Compound & Space group & System & Method & Sn isomer shift relative to CaSnO$_3$ or SnO$_2$ [mm/s] & Sn Mössbauer ΔE$_Q$ [mm/s] & V$_{zz}$ at the Sn nucleus [×10²¹ V/m²] & EFG asymmetry (Sn) \\
\hline
Sn$_2$Au$_3$Sb & C2/c, No. 15 & Sn-119 Mossbauer data & r2SCAN & 2.37 & 0.89 & -10.2 & 0.52 \\